* non-crystalline InGaZnO4, O atom (bonded to 2 In and 2 Ga; 3.74 Å from the defect) at interstitial H (charge +1; as a hydroxyl; nearest metals Zn at 2.2 Å, Zn at 2.4 Å, Zn at 2.7 Å, In at 2.7 Å and In at 2.9 Å): HSE06 on r2SCAN geometries (remark: such values missed their lab check; a learned potential made the glass) NQCC C_Q for ¹⁷O -2.24 MHz
* Ti5Al2C3 [R-3m], r2SCAN structure: LAK + Boltzmann transport with a constant mean free path (remark: not checked against measurements) transverse orbital magnetoresistance Δρ/ρ at Bλ = 100 T nm (averaged over three axes) 3.0 %, transverse orbital magnetoresistance Δρ/ρ at Bλ = 1000 T nm (averaged over three axes) 93 %, longitudinal orbital magnetoresistance Δρ/ρ at Bℓ = 100 T nm, averaged over three axes 1.5 %, longitudinal orbital magnetoresistance Δρ/ρ at Bℓ = 1000 T nm, averaged over three axes 19 %
* the gas-phase dissociation NSi2H6 → SiH3NSiH2 + H, parent molecule: disilylaminyl radical: ωB97M-V//ωB97X-D3(BJ) (remark: not checked against measurements) BDE at 0 K 1.72 eV
* diamond (C), hydrogen interstitial (H_{i}), charge state q = 0, spin S = 1/2, defect density 1×10²⁰ cm⁻³: PBEsol (partly with r2SCAN force constants) + T-matrix and Boltzmann transport (remark: the same calculation in r2SCAN missed its lab check; leaves out scattering by the defect's spin or reorientation; from a small supercell, whose images affect the defect strongly) average rate of phonon scattering by defects at 4 THz 0.069 ns⁻¹, average rate of phonon scattering by defects at 6 THz 0.38 ns⁻¹, average rate of phonon scattering by defects at 8 THz 1.4 ns⁻¹, average rate of phonon scattering by defects at 12 THz 12 ns⁻¹, average rate of phonon scattering by defects at 16 THz 92 ns⁻¹, average rate of phonon scattering by defects at 24 THz 61 ns⁻¹